| compound | symmetry | case | method | remark | result |
|---|---|---|---|---|---|
| In4NAs3 | Amm2 | neutral In-on-As antisite (site 1 of 2), 32-atom cell | DFT (PBEsol) | - | density of states within about 0.4 eV of the Fermi energy 0.200 states/eV per atom |
| FeHfBa₂O₆ | Fm3̄m | nitrogen replacing oxygen (N_O), on 1 of 18 sublattice sites | DFT (r2SCAN) | doubtful: the cells may be in different spin or electronic states, so their differences needn't come from the stated change | density of states within about 0.4 eV of the Fermi energy 0.229 states/eV per atom; DOS spin polarization near EF -84.93 % |
| CuNi₅ | P6̄m2 | - | DFT (PBEsol) | - | formation energy per atom 0.0 eV per atom |
| SnH₂F₂ | P2₁ | indium replacing tin (In_Sn), on 1 of 6 sublattice sites | DD-RSH-CAM | doubtful: differences from other cells or methods may come from unequal k-meshes, smearings or other settings | maximum local spin moment 0.218 μB |
| In2S3 | - | sheet | HSE12 | - | electron affinity χ 4.5 eV |
| Na2InGaSe4 | I-4 | (100) surface, 6.7 Å film | BEEF-vdW | - | electron affinity χ 4.3 eV |
| L12-ordered Cu₃Ag | - | - | TM | doubtful: it includes the strain energy of another functional's geometry | formation energy per atom 0.1 eV per atom |
| arsenopyrite-type RhP2 | P21/c | - | LC-ωPBE | - | strong-absorption onset (α = 10 μm⁻¹) 5.749 eV; reflectance at 589 nm 26.00 %; n(589 nm) 3.081; 589 nm extinction coefficient 0.000; n(193 nm) 4.555; 193 nm extinction coefficient 1.097 |